formula, symmetry, system, theory, result
monoclinic HfBa2Se4, P2_1/m, -, evGW@r²SCAN, theoretical band-gap energy 3.6 eV
tetragonal NiYP2, I-4m2, "Se replacing P (Se_P), sublattice concentration 1/18", r²SCAN, substitutional energy 0.2 eV
trigonal PtHf4Se6Te4, P3m1, "neutral Hf-site vacancy (V_Hf) (site 4 of 4), supercell size: 45 atoms", r²SCAN+D3(BJ), DOS within ~0.4 eV of E_F 0.150 states/eV per atom
tetragonal Al8PdTi2, P4/mmm, "neutral Ti-on-Pd antisite (Ti_Pd), relative to the pure elements, supercell of 44 atoms", SevenNet-l3i5 (machine-learned potential), defect formation enthalpy ΔH_f 1.9 eV